Task: estimate the LAK on r2SCAN geometries result for an O atom (bonded to 1 In and 2 Zn; 3.80 Å from the defect) at interstitial H (charge -1; as H on metal; nearest metals Zn at 1.6 Å, In at 2.0 Å, Zn at 3.0 Å, Ga at 3.1 Å and Zn at 3.2 Å) in amorphous In-Ga-Zn-O (In:Ga:Zn = 5:1:6) (remark: such values missed their lab check; a learned potential made the glass; usually not the lowest form at this charge).
Answer: ¹⁷O C_Q -3.08 MHz

Q: What does RPBE give for Ir(111) with W in a quarter of its top layer (remark: the added element's arrangement is assumed)?
A: The work function is 5.26 eV.

Q: What does hybrid DFT (HSE06) give for O interstitial near the interfaces of HfO$_{2}$ on SiO$_{2}$ on Si(001) (6.5 Å into the Si from interface 1, the upper (001) face of Si against SiO2, bonded to 2 Si at charge 0) (remark: one site in one model; shallow levels aren't counted)?
A: The single stable charge state over the full range of E$_{F}$ in the Si gap is 0.00 e.

Task: estimate the DFT (r2SCAN) result for N$_\text{i}$ in AuAl$_{2}$ in Fm$\bar{3}$m, cubic (most stable position, N coordination: 4 Al + 1 Au).
Answer: shortest nitrogen-aluminum distance 2.00 Å, shortest nitrogen-gold distance 2.21 Å and shortest distance from N to any Au site of the undistorted host lattice 1.64 Å